Calculated properties

r2SCAN ΔSCF on r2SCAN+rVV10 geometries gives a surface W atom (bonded to 10 W, and to Cl of the adsorbate; level with the adsorbate-free surface's top heavy atom; one of 7 alike) beside reacted WCl6 (split into Cl4W (on W) and 2 × Cl (on W)) on bare W(110) surface (coverage 0.88 per nm²) (remark: its lab check passed, but had no case like this; other products may be lower) a W 4f7/2 BE (vs. E_F, one-point calibration to experiment) of 31.25 eV, a XPS chemical shift of W 4f7/2 from the substrate component of -0.15 eV, an initial-state term of ΔE_B(W 4f7/2) relative to the substrate line of 0.02 eV and a final-state term of ΔE_B(W 4f7/2) relative to the substrate peak of -0.17 eV.